Cs2NaTaSe4 (I-42m) by MN12-SX → theoretical band gap 2.8 eV